When Na$_2$TlPO$_4$ (I-42m) is calculated with HSE06, the computed smallest direct gap is 4.772 eV. When ordered Ga$_{0.375}$Al$_{0.625}$As (P1) is calculated with r²SCAN, the density is 4.289 g/cm³, the mean distance to the nearest neighbour is 2.455 Å, the lattice constant a is 6.949 Å, the lattice constant b is 8.023 Å and the lattice constant c is 8.024 Å.